Computed values

clean NiAl(110) surface, periodic surface cell, 0.92 nm² in area / rev-vdW-DF2//r2SCAN+rVV10 / work function: 4.89 eV